First-principles data

Task: estimate the HSE result for C on O's site in bixbyite In2O3 [Ia-3] (charge +4, C relaxed off the site, like an interstitial beside a vacancy) (remark: rough, as an atom is too loosely held to be harmonic).
Answer: stretching constant k(C–O) for the nearest O among atoms neighboring C or its starting site 45.0 eV/Å², C–O stretching force constant for the 2nd nearest O atom among the neighbors of C and of its initial site 38.1 eV/Å², stretching constant k(C–In) for the nearest In among atoms neighboring C or its starting site 8.8 eV/Å², C–In stretching force constant for the 2nd nearest In atom among the neighbors of C and of its initial site 4.8 eV/Å², C–In stretching force constant for the 3rd nearest In among the neighbors of C and of its initial site 3.4 eV/Å² and C–In stretching force constant for the 4th nearest In among the neighbors of C and of its initial site 0.0 eV/Å²

Q: What does HSE give for C(Zn) in zinc oxide (ZnO) (charge state +2, C relaxed off-center) (remark: rough, as an atom is too loosely held to be harmonic)?
A: The C–O stretching force constant for the 3 nearest O atoms among the neighbors of C and of its initial site is 30.2 eV/Å² and the C–O stretching force constant for the 4th nearest O among the neighbors of C and of its initial site is -1.5 eV/Å².